Simulation summary

At the GGA-PBEsol level, MgZn5O6 (#5) shows a mean electron effective mass of 0.18 m_e.